When NbWO4 in Pmn21 is calculated with r²SCAN+rVV10, the N(E) within ~0.4 eV of EF is 0.392 states/eV per atom.